Simulation summary

tetragonal GdBiO$_{2}$Br$_{2}$ (P4mm)
functional: r²SCAN+rVV10
max. atomic-sphere spin moment m$_{s}$: 6.86 μB

tetragonal CrPd$_{3}$ (I4/mmm)
functional: DFT (r2SCAN)
max. atomic-sphere spin moment m$_{s}$: 3.35 μB

tetragonal CoPt$_{9}$Zn$_{2}$ (P4/mmm)
functional: DFT (r2SCAN)
max. atomic-sphere spin moment m$_{s}$: 2.33 μB

monoclinic Ba$_{3}$BiRuIrO$_{9}$ (Cc)
functional: DFT (r2SCAN)
max. atomic-sphere spin moment m$_{s}$: 1.16 μB
stabilization energy of the best altermagnetic state over the best competing magnetic state: -14 meV per magnetic atom

Sr2CuO2Cl2 (I4/mmm)
functional: r²SCAN+U
max. atomic-sphere spin moment m$_{s}$: 0.58 μB
expt.: ordered moment = 0.34 μB (for Cu, neutron scattering)

tetragonal V$_{2}$Pd$_{9}$Ag (P4/mmm)
functional: DFT (r2SCAN)
max. atomic-sphere spin moment m$_{s}$: 1.59 μB

tetragonal Cs$_{3}$MnF$_{5}$ (I4/mcm)
functional: r²SCAN+U
max. atomic-sphere spin moment m$_{s}$: 4.02 μB

orthorhombic Ce$_{2}$HfNbN$_{5}$ (Cmc2$_{1}$)
functional: DFT (r2SCAN)
max. atomic-sphere spin moment m$_{s}$: 0.73 μB
average spin splitting in the highest 1 eV of occupied states: 0.013 eV
avg. spin splitting (CBM to CBM + 1 eV): 0.014 eV
maximal spin polarization P of the charge current: 26 %
stabilization energy of the best altermagnetic state over the best competing magnetic state: -1.4 meV per magnetic atom

trigonal Sr$_{3}$MnSi$_{2}$O$_{8}$ (P-3m1)
functional: r²SCAN+U
max. atomic-sphere spin moment m$_{s}$: 4.24 μB

orthorhombic CuSeO$_{3}$·2H$_{2}$O (P2$_{1}$2$_{1}$2$_{1}$)
functional: r²SCAN+U
max. atomic-sphere spin moment m$_{s}$: 0.73 μB
average spin splitting in the highest 1 eV of occupied states: 0.016 eV
avg. spin splitting (CBM to CBM + 1 eV): 0.004 eV
stabilization energy of the best altermagnetic state over the best competing magnetic state: 1.6 meV per magnetic atom

rhombohedral Mn$_{3}$PS$_{8}$ (R-3m)
functional: r²SCAN+rVV10
max. atomic-sphere spin moment m$_{s}$: 2.79 μB

cubic MgZrMn$_{4}$ (F-43m)
functional: DFT (r2SCAN)
max. atomic-sphere spin moment m$_{s}$: 3.38 μB
stabilization energy of the best altermagnetic state over the best competing magnetic state: -51 meV per magnetic atom

Gd2Au5Al10Si2 (I4/mmm)
functional: DFT (r2SCAN)
max. atomic-sphere spin moment m$_{s}$: 7.14 μB

tetragonal Ir$_{2}$CrGa (I4/mmm)
functional: DFT (r2SCAN)
max. atomic-sphere spin moment m$_{s}$: 2.45 μB

monoclinic Ba$_{2}$Cu$_{2}$PuS$_{5}$ (C2/m)
functional: DFT (r2SCAN)
max. atomic-sphere spin moment m$_{s}$: 4.18 μB

rhombohedral barium manganese carbonate (R-3)
functional: r²SCAN+U
max. atomic-sphere spin moment m$_{s}$: 4.27 μB